First-principles data

With MGGAC, we obtain for RbLiTeBr4Cl2 (space group C2) (at the lattice parameters of CsLiTeBr4Cl2) (remark: doubtful) a direction-averaged hole mass mh (harmonic mean) of 5.684 m_0. Calculations on disodium disulfide (NaS) (space group Cmce) (shear strain of +1.5% between the [100] and [010] directions) with vdW-DF-cx yield an electron effective mass of 0.63 m_0.